Sn2Cd2SeTe3 (Cmmm) (on the lattice of Sn2Ge2SeTe3) was studied in r2SCAN, where its density of states N(E) averaged over approximately EF ± 0.2 eV equals 0.200 states/eV per atom.
Within HSE06, LuBiO2 (R-3m) (+1.5% uniaxial strain along [0001]) is found to have a density of states N(E) averaged over approximately EF ± 0.2 eV of 0.099 states/eV per atom.
Ir8Ni (I4/mmm) (at 15 gigapascals) was studied in OFR2, where its density of states N(E) averaged over approximately EF ± 0.2 eV equals 1.054 states/eV per atom.
Within TASK, inverse Heusler CoFe2Ge is found to have a density of states N(E) averaged over approximately EF ± 0.2 eV of 0.649 states/eV per atom, a ⟨vF⟩ of 4.019 10⁵ m/s, a spin polarization P close to the Fermi level of -49.92 % and a highest spin moment of any atom of 2.895 μB.
Hg2CuTi-type CoGeMn2 ([110] axis strained uniaxially by +2.4%) was studied in r2SCAN, where its density of states N(E) averaged over approximately EF ± 0.2 eV equals 0.781 states/eV per atom, its ⟨vF⟩ equals 3.108 10⁵ m/s, its spin polarization P close to the Fermi level equals -36.11 % and its highest spin moment of any atom equals 3.090 μB.
Within r2SCAN, In5Ni2Zr (I4/mmm) ((001)-plane biaxial strain: +1.5%, cell clamped out of plane) is found to have a density of states N(E) averaged over approximately EF ± 0.2 eV of 0.369 states/eV per atom, a strain-induced change in total energy of 5.591 meV per atom and an avg. in-plane stress (+ = tension) of 3.129 GPa.
Within LDA, GeP3Zr2 (P-4m2) (at the lattice parameters of Zr2GeAs3) is found to have a density of states N(E) averaged over approximately EF ± 0.2 eV of 0.355 states/eV per atom.
Within vdW-DF, BCoMgNi2 (P4/mmm) (remark: doubtful: the average over energy may be far from the value at the Fermi level itself, and can even change the other way) is found to have a density of states N(E) averaged over approximately EF ± 0.2 eV of 0.402 states/eV per atom.
Within HISS+SOC, Ge4Sc2Y (Immm) is found to have a density of states N(E) averaged over approximately EF ± 0.2 eV of 0.247 states/eV per atom.
CrRh5 (P4/mmm) ([100] axis strained uniaxially by +2.4%) was studied in AM05, where its density of states N(E) averaged over approximately EF ± 0.2 eV equals 1.198 states/eV per atom.
Within PBEsol, BPt3Sr (P4mm) (at the lattice parameters of CaPt3B) is found to have a density of states N(E) averaged over approximately EF ± 0.2 eV of 0.342 states/eV per atom, an arithmetic mean of the Voigt and Reuss shear moduli of 56.87 GPa, a Young's modulus (Voigt–Reuss–Hill average) of 156.4 GPa, an elastic tensor component C11 of 279.1 GPa, an elastic tensor component C12 of 176.3 GPa and an elastic tensor component C13 of 170.2 GPa.
Within LDA, Nb3Co3Pt2 (Pmm2) (on the lattice of Mo3Co3Pt2) is found to have a density of states N(E) averaged over approximately EF ± 0.2 eV of 1.034 states/eV per atom, a spin polarization P close to the Fermi level of -28.59 % and a highest spin moment of any atom of 1.163 μB.
Within TPSS, 2H-NbSe2 ([11-20] axis strained uniaxially by -1%) is found to have a density of states N(E) averaged over approximately EF ± 0.2 eV of 0.935 states/eV per atom.
Within r2SCAN, hcp Ru (P63/mmc) is found to have a density of states N(E) averaged over approximately EF ± 0.2 eV of 0.762 states/eV per atom and a ⟨vF⟩ of 7.066 10⁵ m/s.
Within PBEsol, AgBiCoIn (Pmn2_1) ([100] axis strained uniaxially by -1.5%) is found to have a density of states N(E) averaged over approximately EF ± 0.2 eV of 0.586 states/eV per atom, a strain-induced change in total energy of 0.878 meV per atom and a uniaxial stress (tension positive) of -0.844 GPa.
Within PBEsol, Cs4O4Pt (C2/m) ((001) plane strained biaxially by -3%) is found to have a density of states N(E) averaged over approximately EF ± 0.2 eV of 1.142 states/eV per atom, a strain-induced change in total energy of 10.03 meV per atom and an avg. in-plane stress (+ = tension) of -2.380 GPa.